[harmonic transition-state theory on r2SCAN+rVV10//rev-vdW-DF2] reaction RuCp2* → Ru(Cp)* + (Cp)* on Ru(0001) precovered with 10.1 O per nm², slab cell with a surface area of 1.59 nm² (remark: the same calculation in rev-vdW-DF2 missed its lab check on clean surfaces' barriers; includes a transfer of charge that depends on the cell, and is probably overstated; DFT didn't follow the whole path; may be too fast, as any rise to the separated fragments isn't counted): log10 of the forward rate constant in s⁻¹ (200 °C) = -6.1, log10 of the forward rate constant in s⁻¹ (300 °C) = -2.8, log10 of the forward rate constant in s⁻¹ (400 °C) = -0.5
[harmonic transition-state theory on optB88-vdW//rev-vdW-DF2] BH2N(CH3)2(a) → BHN(CH3)2(a) + H(a) on the Mo(111) facet (remark: the same calculation in rev-vdW-DF2 missed its lab check on barriers): log10 of the forward rate constant in s⁻¹ (200 °C) = 12.3, log10 of the forward rate constant in s⁻¹ (300 °C) = 12.5, log10 of the forward rate constant in s⁻¹ (400 °C) = 12.7, log10 of the backward rate constant in s⁻¹ (300 °C, per site at unit coverages) = 9.4, log10 of the reaction probability per collision from the gas (300 °C) = 0.0
[harmonic transition-state theory on rev-vdW-DF2] reaction IrCp(CO)2* → Ir(cyclo[CCHCHCHCH])(CO)2* + H* on Ir(111) (remark: this method missed its lab check on barriers): log10 of the forward rate constant in s⁻¹ (200 °C) = 7.1, log10 of the forward rate constant in s⁻¹ (300 °C) = 8.2, log10 of the forward rate constant in s⁻¹ (400 °C) = 9.0, log10 of the backward rate constant in s⁻¹ (300 °C, per site at unit coverages) = 3.8, log10 of the reaction probability per collision from the gas (300 °C) = 0.0
[harmonic transition-state theory on rev-vdW-DF2] NH2NH(a) → NH2N(a) + H(a) on the Rh(211) facet (remark: this method missed its lab check on barriers): log10 of the forward rate constant in s⁻¹ (200 °C) = 4.9, log10 of the forward rate constant in s⁻¹ (300 °C) = 6.7, log10 of the forward rate constant in s⁻¹ (400 °C) = 8.0, log10 of the backward rate constant in s⁻¹ (300 °C, per site at unit coverages) = 3.9